Calculated properties

gas-phase dissociation SnMeBr3⁻ → SnMeBr2 + Br⁻ by ωB97M-V//ωB97X-D3(BJ) (remark: not checked against measurements) => 0 K dissociation energy 1.85 eV
the gas-phase dissociation Si(NEt2)2⁺ → Si(NEt2)⁺ + NEt2 by ωB97M-V//ωB97X-D3(BJ) (remark: not checked against measurements) => 0 K dissociation energy 2.23 eV
the gas-phase dissociation CF2=CFCH=CH2⁻ → C2F3⁻ + C2H3, parent molecule: 1,1,2-trifluoro-1,3-butadiene by ωB97M-V//ωB97X-D3(BJ) (remark: not checked against measurements) => 0 K dissociation energy 2.97 eV
gas-phase reaction SnF$_{2}$Cl⁻ → SnF$_{2}$⁻ + Cl by ωB97M-V//ωB97X-D3(BJ) (remark: not checked against measurements) => 0 K dissociation energy 4.62 eV
gas-phase dissociation Al(CH2Ph)Cl2⁻ → AlCl2 + CH2Ph⁻ by ωB97M-V//ωB97X-D3(BJ) (remark: not checked against measurements) => 0 K dissociation energy 3.17 eV
the gas-phase dissociation SiF2Cl⁺ → SiF2⁺ + Cl by ωB97M-V//ωB97X-D3(BJ) (remark: not checked against measurements) => 0 K dissociation energy 4.81 eV
cleavage of free RuF₆⁺ into RuF₅ and F with the charge retained on the F fragment by ωB97M-V//ωB97X-D3(BJ) (remark: not checked against measurements; a ground state's spin is unsure; the ion may have a lower form) => 0 K dissociation energy 5.23 eV
loss of Cl⁺ from gas-phase WOCl⁺ leaving neutral WO by ωB97M-V//ωB97X-D3(BJ) (remark: not checked against measurements; a ground state's spin is unsure) => 0 K dissociation energy 8.88 eV
gas-phase dissociation Ti(iPr)(OMe)3⁻ → Ti(iPr)(OMe)2⁻ + OCH3 by ωB97M-V//ωB97X-D3(BJ) (remark: not checked against measurements; a ground state's spin is unsure) => 0 K dissociation energy 4.49 eV
gas-phase cleavage of the parent ion CuCl(PF$_{3}$)⁺ into the fragment ion Cu(PF$_{3}$)⁺ and atomic Cl by ωB97M-V//ωB97X-D3(BJ) (remark: not checked against measurements; the double hybrid and the other functionals disagree) => 0 K dissociation energy 1.43 eV
removal of a neutral NH$_{2}$ fragment from WCl$_{5}$(NH$_{2}$)⁺ in vacuum to leave WCl$_{5}$⁺ by ωB97M-V//ωB97X-D3(BJ) (remark: not checked against measurements) => 0 K dissociation energy 1.45 eV
reaction IrF$_{2}$(OH)⁺(g) → IrF$_{2}$(g) + OH⁺(g) by ωB97M-V//ωB97X-D3(BJ) (remark: not checked against measurements) => 0 K dissociation energy 5.53 eV
reaction Sb(NH$_{2}$)$_{2}$⁺(g) → Sb(NH$_{2}$)(g) + NH$_{2}$⁺(g) by ωB97M-V//ωB97X-D3(BJ) (remark: not checked against measurements; a ground state's spin is unsure) => 0 K dissociation energy 7.29 eV
the gas-phase dissociation WOF4(OMe2)⁺ (in loosely held pieces) → WOF3(OMe2) + F⁺ by ωB97M-V//ωB97X-D3(BJ) (remark: not checked against measurements) => 0 K dissociation energy 12.07 eV
gas-phase dissociation MoCpMe2⁻ → MoMe2⁻ + Cp by ωB97M-V//ωB97X-D3(BJ) (remark: not checked against measurements; a ground state's spin is unsure) => 0 K dissociation energy 3.68 eV
gas-phase dissociation SiMe2Cl⁺ → SiMeCl + CH3⁺ by ωB97M-V//ωB97X-D3(BJ) (remark: not checked against measurements) => 0 K dissociation energy 5.45 eV
loss of F⁺ from gas-phase WFCl$_{5}$⁺ leaving neutral WCl$_{5}$ by ωB97M-V//ωB97X-D3(BJ) (remark: not checked against measurements) => 0 K dissociation energy 10.73 eV
the gas-phase dissociation C5F12⁺ → n-C3F7⁺ + C2F5, parent molecule: perfluoropentane by ωB97M-V//ωB97X-D3(BJ) (remark: not checked against measurements) => 0 K dissociation energy 0.93 eV
gas-phase dissociation Y(SMe)3⁻ → Y(SMe)2 + SMe⁻ by ωB97M-V//ωB97X-D3(BJ) (remark: not checked against measurements) => 0 K dissociation energy 2.98 eV
gas-phase dissociation Sn(NHMe)4⁺ → Sn(NHMe)3 + NHMe⁺ (rearranged) by ωB97M-V//ωB97X-D3(BJ) (remark: not checked against measurements) => 0 K dissociation energy 1.14 eV
gas-phase dissociation AgCl(PMe3)⁺ → AgCl + PMe3⁺ by ωB97M-V//ωB97X-D3(BJ) (remark: not checked against measurements) => 0 K dissociation energy 0.89 eV
gas-phase dissociation InMeBr⁻ → InMe + Br⁻ by ωB97M-V//ωB97X-D3(BJ) (remark: not checked against measurements) => 0 K dissociation energy 1.13 eV
gas-phase dissociation (SiMe2OMe)2O⁺ (rearranged) → (CH3)2SiOSi(CH3)2OCH3⁺ (rearranged) + OCH3, parent molecule: 1,3-dimethoxytetramethyldisiloxane by ωB97M-V//ωB97X-D3(BJ) (remark: not checked against measurements) => 0 K dissociation energy 1.37 eV
the gas-phase dissociation Ru(MeCp)2⁺ → Ru(MeCp) + MeCp⁺ by ωB97M-V//ωB97X-D3(BJ) (remark: not checked against measurements; a ground state's spin is unsure) => 0 K dissociation energy 6.94 eV
loss of I⁺ from gas-phase BFI⁺ leaving neutral BF by ωB97M-V//ωB97X-D3(BJ) (remark: not checked against measurements) => 0 K dissociation energy 4.08 eV
the gas-phase dissociation RuCp(SiH3)(CO)2⁻ → RuCp(CO)2 + SiH3⁻ by ωB97M-V//ωB97X-D3(BJ) (remark: not checked against measurements) => 0 K dissociation energy 1.94 eV
gas-phase dissociation SiH2(AsH3)⁺ (rearranged) → SiH2⁺ + AsH3 by ωB97M-V//ωB97X-D3(BJ) (remark: not checked against measurements) => 0 K dissociation energy 2.66 eV
gas-phase dissociation Co(allyl)(CO)2⁻ → Co(allyl)(CO)⁻ + CO by ωB97M-V//ωB97X-D3(BJ) (remark: not checked against measurements; the double hybrid and the other functionals disagree) => 0 K dissociation energy 1.15 eV
gas-phase dissociation WF5(OSiMe3)⁻ → WF5⁻ + OSiMe3 by ωB97M-V//ωB97X-D3(BJ) (remark: not checked against measurements) => 0 K dissociation energy 4.82 eV
gas-phase dissociation SiCl2(OMe)⁺ → SiCl2⁺ + OCH3 by ωB97M-V//ωB97X-D3(BJ) (remark: not checked against measurements) => 0 K dissociation energy 5.32 eV
gas-phase dissociation n-C3F7I⁺ → n-C3F7 + I⁺, parent molecule: heptafluoro-1-iodopropane by ωB97M-V//ωB97X-D3(BJ) (remark: not checked against measurements) => 0 K dissociation energy 2.43 eV
gas-phase reaction ReO$_{3}$(NH$_{2}$)⁻ → ReO$_{2}$(NH$_{2}$)⁻ + O by ωB97M-V//ωB97X-D3(BJ) (remark: not checked against measurements) => 0 K dissociation energy 5.50 eV